Simulation summary

Calculations on Ba2SrPbTeS3 (Pm) with PET-MAD-S 1.6 (machine-learned potential) yield a transverse wave speed c_T in a polycrystalline solid of 2.106 km/s and a Debye temperature from elastic constants of 218.4 K.